First-principles data

MgHf3N4 in C2/m, (101) surface by r2SCAN meta-GGA (remark: on (101), next to Hf and N) → H2 dissociation barrier starting from the gas-phase molecule at the r2SCAN level 0.435 eV, H2 dissociation barrier relative to the adsorbed molecule at the r2SCAN level 0.52 eV, transition-state (TS) energy for H2 splitting at the r2SCAN level 0.43 eV, r2SCAN dissociative adsorption energy of H2 (adjacent fragments) 0.01 eV
NbV4Ni4P4 in I4/m by r2SCAN meta-GGA → formation energy from the elements -0.8 eV per atom